First-principles data

| formula | space group | method | remark | static dielectric constant | experimental value |
|---|---|---|---|---|---|
| Sr(N3)2 | Fddd | r2SCAN+D3 | - | 6 | static permittivity 8.3 |
| LiFePO4 | Pnma | r2SCAN+rVV10, with HSE06's ε∞ | - | 8 | - |
| orthorhombic YFeO3 | Pnma, No. 62 | PBEsol+U | on the crystal relaxed again in that, with a U of 3.5 eV on Fe | 28 | - |
| scheelite-type BaWO4 | - | DFT (PBEsol) | - | 9 | static permittivity 8.1 (scheelite, ceramic, microwave frequency) |